First-principles data

## BN (space group F-43m), Si on B's site next to a vacancy of B, charge +1, spin 3/2, about Cs symmetry, nucleus: B with 4 N at 1.53 to 1.58 Å, 3.1 Å from the atom with the most spin, mean of 4 alike
DD-PBE0 on HSE06 geometries results
isotropic ¹¹B hyperfine coupling a: -6.59 MHz
axial ¹¹B hyperfine coupling b (A∥ = a + 2b): 1.06 MHz
quadrupole coupling eQVzz/h of ¹¹B: 0.26 MHz
net spin on the atom (in its Voronoi cell): -0.005 electrons